| Compound | Space group | System | Theory | Remark | Valence band maximum below the vacuum level [eV] | measured |
|---|---|---|---|---|---|---|
| WMo₃S₈ | Cm, monoclinic | atomically thin sheet, 2-layer | DFT-HSE06 | doubtful | 5.73 | - |
| AgSbBr4 | P2/m | sheet, 1 layer | PBE0@PBE | - | 7.43 | - |
| GeSi3 | P3m1 | (11-20) surface, 5.8 Å film, hydrogen-capped | HSE06@PBE | - | 5.55 | - |
| BPC₂(110) | P222₁, orthorhombic | 8.6 Å thick film | vdW-DF-cx | - | 5.11 | - |
| WMoN2 | P3m1 | (11-20) surface, 5.8 Å film | DFT-PBEsol | - | 4.25 | - |
| In2TeS | Pmn21 | (100) surface, 4.2 Å film | DFT-PBEsol | - | 5.34 | - |
| rock-salt CsCl(001) | - | 3.5 Å thick film | HSE06@PBE | - | 6.66 | CsCl (Pm-3m): ionisation energy 7.71 eV (photoelectric threshold) |
| stishovite (SiO₂) | P4₂/mnm, tetragonal | (001) slab, 5.4 Å thick film | DFT-PBEsol | - | 7.59 | SiO2 (amorphous): ionisation energy 9.4 eV |
| BiSb | R3m | (11-20) surface, 11.2 Å film | revPBE | - | 4.33 | - |
| InSb₃Te₆ | Cm, monoclinic | atomically thin sheet, 2-layer | PBE+D3 | doubtful | 4.55 | - |
| CaMg₂Bi₂(11-20) | P-3m1, trigonal | 7.2 Å thick film | DFT-PBE | - | 4.24 | - |
| MnBi₂Te₄ | R-3m, rhombohedral | atomically thin sheet, 1 ML | PBE+D3(BJ) | - | 4.67 | - |
| HfSSe | C2/m, monoclinic | atomically thin sheet, 2-layer | PBE+D3(BJ) | - | 5.76 | - |
| SnGeSe2 | R3m | (11-20) surface, 4.1 Å film | optB88-vdW | - | 5.06 | - |
| Hg2PBr | R3m | (11-20) surface, 6.5 Å film | DFT (LDA) | - | 5.54 | - |
| YSc₂InN₄(100) | I4/mmm, tetragonal | 9.3 Å thick film | HSEsol | doubtful: the k-points may have missed a band edge, or a crossing of bands | 4.36 | - |